Formula, Space group, Theory, Result
In3Pt3La, #176, r2SCAN meta-GGA, "electrons per atom (filled shells, La 5d) 1.9; band centre from the Fermi level (filled shells, La 5d) -3.50 eV; electrons per atom (filled shells, La 4f) 0.2; band centre from the Fermi level (filled shells, La 4f) -2.48 eV; electrons per atom (filled shells, Pt 5d) 9.0; band centre from the Fermi level (filled shells, Pt 5d) -3.44 eV"
Sc12Cu6Ga, Im-3, r2SCAN meta-GGA, nearest neighbours (Cu–Cu) 2.37 Å; nearest neighbours (Sc–Cu) 2.51 Å; nearest neighbours (Sc–Ga) 3.15 Å